First-principles data

With HSE06 ΔSCF on r²SCAN+rVV10 geometries, we obtain for a surface Zn atom (bonded to 3 O, and to Cl of the adsorbate; 1.5 Å below the adsorbate-free surface's top heavy atom) beside reacted Cl2 (split into Cl (on Zn) and Cl (on O and Zn)) on bare amorphous InGaZnO4 (coverage 0.86 per nm²) (remark: its lab check passed, but had no case like this; one small patch, and a learned potential made the glass; other products may be lower) a Zn 2p3/2 core-level shift with respect to the substrate line of 0.31 eV.